DFT results

| Crystal | Case | Functional | Remark | ΔQ relative to Ru self-diffusion (ΔE_m − E_b, vacancy mechanism, E_b > 0 for attraction) [eV] |
|---|---|---|---|---|
| substitutional Ge on the Ru site in amorphous Ru70Ta30 | arithmetic mean over sites | r²SCAN | this method missed its lab check; a learned potential made the glass; sites were chosen for an easy hop of the host's atom | -0.55 |
| substitutional Hf on the Ru site in amorphous Ru50Zr50 | arithmetic mean over sites | PBEsol on r2SCAN geometries | the same calculation in r2SCAN missed its lab check; a learned potential made the glass; some hops differ from the host atom's; only 2 sites gave a value; sites were chosen for an easy hop of the host's atom | -0.02 |
| Ti on Ru's site in amorphous Ru46W28N26 | mean over sites | PBEsol on r2SCAN geometries | not checked against measurements; a learned potential made the glass; other atoms move most in some hops; some hops don't start from their lowest state; some hops differ from the host atom's; only 2 sites gave a value; sites were chosen for an easy hop of the host's atom | -1.09 |
| Ga on Ru's site in amorphous Ru72B28 | mean over sites | r²SCAN | this method missed its lab check; a learned potential made the glass; some hops end in hardly any well; some hops differ from the host atom's; only 2 sites gave a value; sites were chosen for an easy hop of the host's atom | -0.80 |